DFT results

At the r2SCAN level, an In atom (bonded to 6 O; 3.77 Å from the defect) at an O vacancy (charge +2; the missing O was bonded to 2 In and 1 Ga; nearest metals Ga at 2.4 Å, In at 2.5 Å, In at 2.5 Å, Ga at 3.0 Å and Zn at 3.1 Å) in amorphous InGaZnO<sub>4</sub> (remark: not checked against measurements; a learned potential made the glass; without the cell's charged background, about 0.2 eV higher per unit of positive charge; with the core hole its sign may differ) shows an initial-state chemical shift of the In 1s binding energy from its mean in the defect-free film of -0.03 eV and an In 1s BE shift (initial state only, same atom, defective minus pristine) of 0.27 eV.
At the r2SCAN level, an In atom (bonded to 6 O; 3.86 Å from the defect) at an O vacancy holding one H (charge +1; as H on metal; the missing O was bonded to 3 In; nearest metals In at 2.0 Å, In at 2.0 Å, In at 2.2 Å, Ga at 3.5 Å and Zn at 3.7 Å) in amorphous 3:1:2 indium-gallium-zinc oxide (remark: not checked against measurements; a learned potential made the glass; without the cell's charged background, about 0.2 eV higher per unit of positive charge; with the core hole its sign may differ) shows an initial-state chemical shift of the In 1s binding energy from its mean in the defect-free film of 0.18 eV and an In 1s BE shift (initial state only, same atom, defective minus pristine) of 0.15 eV.
At the r2SCAN level, an In atom (bonded to 5 O; 3.84 Å from the defect) at interstitial H (charge -1; as H on metal; nearest metals Zn at 1.6 Å, Zn at 2.0 Å, Ga at 2.5 Å, In at 3.2 Å and In at 3.2 Å) in amorphous 4:2:3 indium-gallium-zinc oxide (remark: not checked against measurements; a learned potential made the glass; usually not the lowest form at this charge; without the cell's charged background, about 0.2 eV higher per unit of positive charge; with the core hole its sign may differ) shows an initial-state chemical shift of the In 1s binding energy from its mean in the defect-free film of 0.04 eV and an In 1s BE shift (initial state only, same atom, defective minus pristine) of -0.03 eV.
According to r2SCAN, an In atom (bonded to 5 O; 3.85 Å from the defect) at an O vacancy (charge +2; the missing O was bonded to 2 In and 1 Ga; nearest metals In at 2.1 Å, Ga at 2.4 Å, In at 2.8 Å, In at 3.1 Å and In at 3.5 Å) in amorphous oxide of In and Ga in the atomic ratio 3:1 (remark: not checked against measurements; a learned potential made the glass; includes a lasting rearrangement of the glass; without the cell's charged background, about 0.2 eV higher per unit of positive charge; with the core hole its sign may differ) has an initial-state chemical shift of the In 1s binding energy from its mean in the defect-free film of 0.41 eV and an In 1s BE shift (initial state only, same atom, defective minus pristine) of 0.24 eV.